First-principles data

| Crystal | Symmetry | Case | Method | Electron effective mass [m_0] |
|---|---|---|---|---|
| C12H14Cl4N4O2Pt | No. 2 | at a pressure of 1.5 GPa | HSE06+D3(BJ) | 3.17 |
| Ba3ZrTi2O9 | P-3m1 | - | r2SCAN | 0.66 |